| Crystal | Space group | System | Theory | γ_surf [J/m2] |
|---|---|---|---|---|
| Ta2MoFe | Fm-3m | (331) surface | r2SCAN | 3.02 |